Within DFT (LDA), the (100) surface plane of YNbSi (No. 129) (film 7.9 angstroms in thickness) is found to have a work function of 3.21 eV. The point defect As(Si) in Sc2SiS (No. 63) (substitution level 1/8) was studied in DFT-HSE06, where its density of states within about 0.4 eV of the Fermi level equals 0.380 states/eV per atom.